Computed values

ZrTe5 (space group Cmcm) | HSE06 | calculated energy gap between occupied and unoccupied states: 0.000 eV
intermetallic Ba2Sr7 (space group P-31m), neutral H interstitial defect (H_{i}), supercell of 27 atoms, under barium-rich conditions | optPBE-vdW (remark: doubtful: it includes the strain energy of another functional's geometry) | formation energy: -0.91 eV
Al1 In4 P2 Sb3(010) surface (space group Cm), 6.5-Å-thick slab | HSE06 | calculated lowest direct bandgap: 1.059 eV
Cd3 S2 Se1 Sn1 Te1 (space group Pmm2) | r2SCAN | average DOS within approximately ±0.4 eV of the Fermi level: 0.121 states/eV per atom | enthalpy of mixing ΔH_mix from the Pmm2 end members Cd3SnS2Se2 and Cd3SnS2Te2: 8.787 meV per atom
Zr2Ta3Si4 (space group P21/c), (010) surface, 10.2 Å film | r2SCAN | mean NN distance: 2.569 Å | film thickness (nucleus to nucleus): 9.038 Å | shortest nearest-neighbor distance: 2.412 Å
calcium nitride (Ca2N) (space group R-3m), neutral O interstitial defect (O_{i}), supercell of 36 atoms, under nitrogen-rich conditions | SOGGA (remark: doubtful: it includes the strain energy of another functional's geometry) | formation energy: -4.37 eV
intermetallic Zr3Pd5(110) surface (space group P4/mmm), 4.9-Å-thick slab | HSE06 (remark: doubtful: it includes the strain energy of another functional's geometry) | surface energy σ: 1.52 J/m²
hafnium titanium chromium nitride (Hf2TiCrN4) (space group I-4m2), (100) slab, 8.8-Å-thick slab | r2SCAN | mean NN distance: 2.102 Å | film thickness (nucleus to nucleus): 6.782 Å | shortest nearest-neighbor distance: 1.991 Å
TaNb5Co7 (space group R3m) | HSE03 (remark: doubtful: the cells may be in different spin or electronic states, so their differences needn't come from the stated change) | average DOS within approximately ±0.4 eV of the Fermi level: 0.735 states/eV per atom
W3B2 (space group P4/mbm), (101) surface, 7.0 Å film | r2SCAN | mean NN distance: 2.131 Å | film thickness (nucleus to nucleus): 6.157 Å | shortest nearest-neighbor distance: 1.810 Å
Pt3Cu (space group P4/mmm), (110) surface, 5.8 Å film | HSE06 (remark: doubtful: it includes the strain energy of another functional's geometry) | surface energy σ: 1.93 J/m²
scandium zinc sulfide (Sc4ZnS2) (space group P21/m), P at the S position (P_{S}), 1 out of 8 | r2SCAN+D3(BJ)-ATM | average DOS within approximately ±0.4 eV of the Fermi level: 0.597 states/eV per atom